{"compound": "Rh2NbIn", "space_group": "I4/mmm, tetragonal", "method": "DFT-r2SCAN", "elastic constant (C11) [GPa]": 257, "elastic constant (C12) [GPa]": 191, "elastic constant (C13) [GPa]": 172, "elastic constant (C33) [GPa]": 319, "elastic constant (C44) [GPa]": 81.5, "elastic constant (C66) [GPa]": 140}
{"compound": "RhPdGe2", "space_group": "P21/m", "method": "DFT-r2SCAN", "elastic constant (C46) [GPa]": -6.3}
{"compound": "SrLaNiO4", "space_group": "Cmcm, orthorhombic", "method": "r2SCAN+U", "elastic constant (C11) [GPa]": 239, "elastic constant (C12) [GPa]": 104, "elastic constant (C13) [GPa]": 92.1, "elastic constant (C22) [GPa]": 245, "elastic constant (C23) [GPa]": 108, "elastic constant (C33) [GPa]": 236}
{"compound": "Y2Pt3Al5", "space_group": "Cmc2_1, orthorhombic", "method": "DFT-r2SCAN", "elastic constant (C11) [GPa]": 224, "elastic constant (C12) [GPa]": 89.1, "elastic constant (C13) [GPa]": 97.7, "elastic constant (C22) [GPa]": 197, "elastic constant (C23) [GPa]": 80.9, "elastic constant (C33) [GPa]": 164}